First-principles data

ZrRuZn4 (space group F-43m); DFT (r2SCAN); K/μ 1.71; longitudinal elastic wave velocity (vl) 5.62 km/s; transverse acoustic velocity 3.22 km/s; average sound velocity 3.58 km/s; Debye temp. 438 K; minimum lattice thermal conductivity 1.1 W m-1 K-1
V3S (space group P42/nbc); DFT (r2SCAN); lightness (L*) 81; colour parameter a* 0.00; color parameter b* 3; CIELAB chroma C* 3
RbCeSe2 (space group P63/mmc); r2SCAN+rVV10 shifted to the HSE06 gap; static index of refraction (electronic only) 2.06; ε∞ 4.26; refractive index at 589 nm 2.13; Δn (long-wavelength limit) 0.092; Δn(589 nm) 0.109; νd 22
C28H36N2O4S2 (space group P-1); r2SCAN+rVV10; CBM effective mass 3.00 m_0
orthorhombic Sm2TiO5; DFT (r2SCAN); hole effective mass along the b axis 1.6 m_0; hole effective mass along c 1.7 m_0
MoNiRh (space group Imm2); DFT (r2SCAN) (remark: metallic, and in good metals electrons carry most of the heat); K/μ 2.32; longitudinal elastic wave velocity (vl) 6.31 km/s; transverse acoustic velocity 3.30 km/s; average sound velocity 3.69 km/s; Debye temp. 465 K; minimum lattice thermal conductivity 1.3 W m-1 K-1
Ni-lizardite (Ni3Si2O5(OH)4); r2SCAN+U+rVV10; O 2p orbital occupancy per atom 5.2; mean energy of the filled oxygen 2p states measured from the valence band edge -4.52 eV
Y2ScRhGa3Sn2 (space group Amm2); DFT (r2SCAN); Sn 5p PDOS at EF (states/eV/Sn atom) 0.14
Bi2W3O10(TeO3)2 (space group C2/c); DFT (r2SCAN); Te 5s orbital occupancy per atom 1.4; mean energy of the filled tellurium 5s states measured from the valence band edge -7.97 eV; Te 5p orbital occupancy per atom 1.8; mean energy of the filled tellurium 5p states measured from the valence band edge -4.15 eV; O 2p orbital occupancy per atom 4.9; mean energy of the filled oxygen 2p states measured from the valence band edge -2.61 eV
NaTlGeCl4 (space group P21/m); r2SCAN+rVV10; average Na Bader charge 0.90 e; average Tl Bader charge 0.73 e; average Ge Bader charge 1.14 e; average Cl Bader charge -0.69 e
RbLiHgS2 (space group I-4m2); r2SCAN+rVV10; E_f -1.03 eV per atom
Ac2UAs2N2 (space group C2/m); DFT (r2SCAN); average Bader volume per Ac atom 24.4 Å^3; average Bader volume per U atom 18.0 Å^3; average Bader volume per As atom 33.0 Å^3; average Bader volume per N atom 15.1 Å^3
La4Zn2N (space group C2/m); DFT (r2SCAN); electric field gradient (EFG) Vzz at zinc nuclei 4.49 ×10²¹ V/m²; EFG asymmetry parameter η at the Zn site 0.86; magnitude of e²qQ/h at the Zn site 13.2 MHz; max. NQR freq. (Zn) 3.59 MHz; electric field gradient (EFG) Vzz at nitrogen nuclei -0.68 ×10²¹ V/m²; EFG asymmetry parameter η at the N site 0.55
CaPdAu2Ga4 (space group R-3m); DFT (r2SCAN); Pd 4d orbital occupancy per atom 9.2; palladium 4d band centre (filled states only, Fermi level at zero) -3.81 eV; Au 5d orbital occupancy per atom 9.6; gold 5d band centre (filled states only, Fermi level at zero) -5.02 eV; Ga 4s orbital occupancy per atom 1.3; gallium 4s band centre (filled states only, Fermi level at zero) -6.30 eV
C12H10Cu3N36O2 (space group P-1); r2SCAN+rVV10; Cu 3d orbital occupancy per atom 9.3; mean energy of the filled copper 3d states measured from the valence band edge -2.45 eV; C 2p orbital occupancy per atom 1.9; mean energy of the filled carbon 2p states measured from the valence band edge -6.73 eV; O 2p orbital occupancy per atom 5.1; mean energy of the filled oxygen 2p states measured from the valence band edge -4.14 eV
Nd5As4O12Cl3 (space group P2/c); hybrid DFT (HSE06) (remark: 4f levels left out); calculated Eg (direct) 5.07 eV
YAgAl2 (space group R-3m); DFT (r2SCAN); average Bader volume per Y atom 17.0 Å^3; average Bader volume per Ag atom 25.2 Å^3; average Bader volume per Al atom 17.9 Å^3
C6H16N2O7P2Zn (space group P-1); r2SCAN+rVV10; K/μ 1.99; longitudinal elastic wave velocity (vl) 4.88 km/s; transverse acoustic velocity 2.68 km/s; average sound velocity 2.99 km/s; Debye temp. 440 K; minimum lattice thermal conductivity 1.4 W m-1 K-1
YScRhZn (space group F-43m); DFT (r2SCAN); unscreened Drude ħω_p 5.33 eV; lowest plasmon excitation energy 12.83 eV; total solar absorptance of an opaque surface 42 %; visible light transmittance of a 10 nm film 45 %; average interband ε₂ between 800 and 2500 nm 26
CuAg4Au4 (space group I4/mmm); DFT (r2SCAN); wavelength of the dip in R(λ) 390 nm; reflectivity at the dip wavelength 38 %
MgPd2Sn (space group Fm-3m), Mössbauer hyperfine parameters of 119Sn; DFT (r2SCAN); Sn isomer shift relative to CaSnO3 or SnO2 1.41 mm/s; Mössbauer quadrupole splitting of tin 0.00 mm/s
C16H12CdCl2N4O2 (space group C2/c); r2SCAN+rVV10; electric field gradient (EFG) Vzz at chlorine nuclei -7.30 ×10²¹ V/m²; EFG asymmetry parameter η at the Cl site 0.21; magnitude of e²qQ/h at the Cl site 14.4 MHz; max. NQR freq. (Cl) 7.27 MHz
Rb2Pb2TeO6 (space group C2/m); DFT (r2SCAN); energy above the ground-state hull 66 meV/atom; energy of cohesion 3.76 eV per atom; density ρ 6.27 g/cm^3; E_form (SOC) -1.295 eV per atom
Rb2Ag2ThS4 (space group C2/m); r2SCAN+rVV10; electron m* (∥ b) 0.60 m_0; me* at 14° from c 0.61 m_0; electron effective mass at 14° from the normal to the bc plane 1.9 m_0
Ca8In (space group I4/mmm); DFT (r2SCAN); elastic stiffness C11 43.1 GPa; elastic stiffness C12 4.3 GPa; elastic stiffness C13 15.4 GPa; elastic stiffness C33 29.9 GPa; elastic stiffness C44 21.6 GPa; elastic stiffness C66 4.9 GPa
HfAs2 (space group Pnma); DFT (r2SCAN); volume-normalized absorption cross section of a small nanosphere in water (400–700 nm) 8.0 μm²/μm³; volume-normalized absorption cross section of a small nanosphere in water (700–1350 nm) 3.1 μm²/μm³
Rb3Sb2Br9 (space group P21/c); r2SCAN+rVV10 shifted to the HSE06 gap; optical absorption edge at 1 μm⁻¹ (direct transitions only) 2.88 eV; calculated onset energy in excess of the band gap Eg 0.13 eV; optical absorption edge at 10 μm⁻¹ (direct transitions only) 3.05 eV; direct-transition absorption coefficient α(589 nm) 0.00 per μm; ideal solar cell efficiency for a 0.5 μm thick absorber with direct absorption only 5.8 %
NaCoAsO4 (space group R-3); r2SCAN+U; density-of-states mass of conduction electrons 0.28 m_0; electron effective density of states (Nc) at 300 K 3.8e+18 per cm³; energy separation to the next conduction band of the same spin 1.68 eV; separation between the spin-up and spin-down conduction band minima 0.19 eV; effective mass of a hole (m*h) 15 m_0; hole density-of-states effective mass 14 m_0
Ti4Ir5Al (space group P4/mmm); DFT (r2SCAN); E_f -0.90 eV per atom
AgMo6Se6 (space group C2/m); r2SCAN+rVV10; average interband ε₂ between 800 and 2500 nm 2.3
C16H20NiO10 (space group P-1); r2SCAN+rVV10; E_f -0.53 eV per atom
K3NdDy2O6 (space group C2/m); DFT (r2SCAN); density-of-states mass of conduction electrons 1.4 m_0; electron effective density of states (Nc) at 300 K 4.2e+19 per cm³; energy of the next conduction band above the lowest one 0.71 eV; effective mass of a hole (m*h) 2.7 m_0; hole density-of-states effective mass 4.9 m_0; effective DOS Nv (T = 300 K) 2.7e+20 per cm³